First-principles data

MgZn3S3Se (Cm), (010) surface, 9.7 Å film / HSE06+D3(BJ) / calculated VBM–CBM gap 3.73 eV
TiSi, (100) surface slab, about 11 Å thick, with Ta for the outermost Ti / LDA (VWN) / calculated VBM–CBM gap 0.00 eV
cubic BaPbSO6 (110) (F-43m), 8.8 Å film / optB86b-vdW / calculated VBM–CBM gap 0.00 eV
trigonal ScGe2SbS5 (P3m1) / HSE06 / calculated VBM–CBM gap 1.04 eV